DFT results

According to DFT-r2SCAN, NaLa2TaO6 [P21/c] has a calculated least direct gap with spin-orbit coupling of 4.62 eV.
According to r2SCAN+rVV10, trigonal ordered CdSe0.8S0.2 [P3m1] (temp. 300 K) has a lattice thermal conductivity of 4.3 W/(m K), an isotopically pure lattice thermal conductivity of 4.4 W/(m K), a lattice thermal conductivity in 100 nm grains of 2.4 W/(m K), a lattice thermal diffusivity of 3.0 mm²/s, an isochoric heat capacity of 1.43 MJ/(m³ K) and a heat capacity weighted anharmonic linewidth percent of frequency of 2.4.
According to DFT-r2SCAN, monoclinic iridium tungsten oxide (IrWO6) [P21/c] (temp. 600 K) (remark: metallic, and in good metals electrons carry most of the heat; the lattice part leaves out scattering by electrons, so may be too high) has a lattice thermal conductivity within one 100 nm grain (a) of 5.7 W/(m K), a lattice thermal conductivity within one 100 nm grain (b) of 5.9 W/(m K) and a lattice thermal conductivity within one 100 nm grain (c) of 6.3 W/(m K).
According to DFT-r2SCAN, orthorhombic calcium zinc oxide (CaZnO2) [Pnma] has a percent change of axes for 1 percent of volume (a) of 0.48, a percent change of axes for 1 percent of volume (b) of 0.22 and a percent change of axes for 1 percent of volume (c) of 0.31.